Computed values

We ran MS2 on WSi (P4/nmm) and found that its density of states within about 0.2 eV of the Fermi energy is 0.234 states/eV per atom and its Fermi-surface average of v$_{F}$ is 4.801 10⁵ m/s.

When a (10$\bar{1}$0)-oriented hexagonal AlCoHf surface (P$\bar{6}$2m) (17.7 Å film) is calculated with DFT (PBEsol), the surface energy γ is 2.43 J/m2.

We ran DFT (r2SCAN) on rhombohedral NiFe$_{8}$Y$_{2}$La (R3m) and found that its density of states within about 0.4 eV of the Fermi energy is 0.795 states/eV per atom, its DOS spin polarization near E$_{F}$ is -58.54 %, its maximum local spin moment is 2.733 μ_B and its alloy formation enthalpy from the R$\bar{3}$m parent compounds LaY$_{2}$Ni$_{9}$ and LaY$_{2}$Fe$_{9}$ is 0.678 meV/atom.

We ran SG4 on neutral $\mathrm{v_{P}}$ (site 3 of 3) in monoclinic La$_{6}$P$_{5}$S (C2/m) (36-atom cell, from the pure elements) (remark: doubtful: it includes the strain energy of another functional's geometry) and found that its ΔE$_{f}$ is 3.35 eV.

We ran r2SCAN+rVV10 on tetragonal gallium orthoniobate (I4$_{1}$md) and found that its conduction-band effective mass is 1.15 m0.

We ran hybrid DFT (HSE06) on tetragonal Mo$_{5}$Nb$_{4}$Ti (P4/mmm) (remark: doubtful: it includes the strain energy of another functional's geometry) and found that its ΔH$_{f}$ is -0.09 eV atom⁻¹.

We ran hybrid DFT (HSE06) on a (100)-oriented orthorhombic sodium trifluorocuprate surface (Pnma) (5.6 Å film) and found that its theoretical energy gap is 4.32 eV.

We ran hybrid DFT (HSE06) on $\mathrm{W_{Ti}}$ in rhombohedral Ta$_{2}$NbTi$_{2}$C$_{5}$ (R$\bar{3}$m) (1 in 8) (remark: doubtful: it includes the strain energy of another functional's geometry) and found that its energy of substitution is 2.10 eV.

When monoclinic Ag$_{3}$CuPt$_{6}$Ti$_{2}$ (Cm) is calculated with hybrid DFT (HSE06), the theoretical energy gap is 0.00 eV.

When orthorhombic Cu$_{2}$GeSTe$_{2}$ (Imm2) is calculated with DFT (PBEsol), the bulk modulus B is 64 GPa.

When cubic ZnPtHfMg (F$\bar{4}$3m) is calculated with r2SCAN+D3(BJ)+SOC (remark: doubtful: it includes the strain energy of another functional's geometry), the ΔH$_{f}$ is -0.68 eV atom⁻¹.

When orthorhombic diiron phosphide (Pnma) is calculated with PET-OMat-S (machine-learned potential), the ΔH$_{f}$ is -0.50 eV atom⁻¹. In experiments on Fe2P (P-62m), the formation enthalpy is -39 kcal/mol, or -0.564 eV/atom (298 K).

We ran DFT (PBEsol) on $\mathrm{Lu_{Sc}}$ (site 3 of 4) in monoclinic Ga$_{3}$Sc$_{5}$ (C2/m) (1 in 20) and found that its energy of substitution is 0.07 eV.

When Re substituting for W (next to 4 Mo and 4 W) in NbW2Mo (F-43m) (1 in 16) is calculated with DFT (PBEsol), the density of states within about 0.4 eV of the Fermi energy is 0.470 states/eV per atom.

When MgZn6O7 (Imm2) is calculated with DFT (r2SCAN), the lattice constant a is 3.225 Å, the lattice parameter b is 22.54 Å and the unit cell dimension c is 4.545 Å.

When $\mathrm{Te_{S}}$ in CdI2-type silicon(IV) sulfide (P$\bar{3}$m1) (1 in 48) is calculated with SevenNet-l3i5+D3(BJ) (machine-learned potential), the energy of substitution is 1.18 eV.

When tetragonal MnTi$_{2}$Zr (P4/mmm) is calculated with DFT (r2SCAN), the theoretical energy gap is 0.00 eV.

We ran DFT (PBEsol) on a (110)-oriented tetragonal Fe$_{2}$VSc surface (P4/mmm) (4.1 Å film) (remark: doubtful) and found that its magnetic moment is 0.38 μB/atom.

When Cs2As2P (Fmmm) is calculated with PBE0, the theoretical energy gap is 1.81 eV.

When a (100)-oriented tetragonal RuSrGe$_{3}$ surface (I4mm) (13.3 Å film) is calculated with r2SCAN+SOC, the density of states within about 0.2 eV of the Fermi energy is 0.538 states/eV per atom.

When Th3P4-type U$_{3}$Sb$_{4}$ is calculated with r2SCAN+SOC (remark: doubtful: the moment doesn't fit the electron count, so bands are partly filled on this k-mesh), the maximum local spin moment is 2.113 μ_B and the largest orbital moment magnitude on any atom is 1.369 μ_B. Experiment gives U3Sb4 (I-43d) an ordered moment of 1.72 μB (Th3P4 type, for U, U1-4 sites, net moment along [001]).

We ran PET-MAD-S 1.6 (machine-learned potential) on neutral $\mathrm{Se_{i}}$ in monoclinic AgYSrSe$_{3}$ (C2/m) (36-atom cell, from the pure elements) and found that its ΔE$_{f}$ is 0.41 eV.

We ran DFT (PBEsol) on tetragonal Rh$_{4}$Sc (I4/m) and found that its ΔH$_{f}$ is -0.41 eV atom⁻¹.

We ran optPBE-vdW on tetragonal ordered In$_{0.8}$Ga$_{0.2}$P (I$\bar{4}$) and found that its conduction-band effective mass is 0.06 m0.